According to DFT-r2SCAN, B2 LuMg in Pm3̄m has a mean density of states in a window of roughly ±0.2 eV centred on EF of 0.959 states/eV per atom and a mean Fermi speed of 4.398 10⁵ m/s.
According to r2SCAN+D3(BJ), MoWS₂Se₂ in P3̄m1 (+0.5% uniaxial deformation along [11̄00]) has a mean lateral strain ε_lat of -0.095 %.
According to SevenNet-0 (machine-learned potential), SnCuAg₂ in Pmn2₁ (at 20 GPa) has a V/N of 15.4 Å3/atom.
At the MACE-MPA-0 (machine-learned potential) level, InAlSc₂Y₂N₆ in P2/m shows a V/N of 12.4 Å3/atom.
According to HSE06@PBE, tungsten disulfide in P6₃/mmc ([112̄0], [0001] shear strain component = +3%) has a theoretical minimum direct band gap of 2.361 eV. Measurements on unstrained WS2 (P63/mmc) find a smallest direct gap of 2.0 eV (300 K, A exciton transition energy, exciton binding not added).
At the DFT-r2SCAN level, Al₄Cu₂NiPt in Pmm2 ([001], [010] shear strain component = +6.75%) shows a mean density of states in a window of roughly ±0.2 eV centred on EF of 0.245 states/eV per atom.
At the SevenNet-l3i5 (machine-learned potential) level, anti-Ruddlesden-Popper Na₄OI₂ (remark: without LO-TO splitting) shows a top zone-centre optical mode of 366 cm⁻¹.
At the rev-vdW-DF2 level, ZnSn₇O₈ in Cm shows a minimum first-shell distance around Sn of 2.142 angstrom and a maximum first-shell bond length around tin of 2.399 angstrom.
At the r2SCAN+rVV10 level, AlRuLa₂O₆ in P4/mmm (remark: doubtful) shows a net magnetic moment μ of 0.10 Bohr magnetons per atom.
At the PBE+U level, Pd₃GdAs₂ in C2/m shows a largest atomic spin magnetic moment of 6.910 μB.
According to DFT-PBEsol, Al₂MoB₂ in Imm2 (with the lattice vectors of CrAl₂B₂) has a ⟨dNN⟩ of 1.993 angstrom and a mean Mo-site bond distance (CN = 4) of 2.188 angstrom.
According to rev-vdW-DF2, Sn₄AsF₄Cl in Cm (at 1.5 GPa) has a maximum first-shell bond length around arsenic of 2.779 angstrom and a volume change of -6.377 %.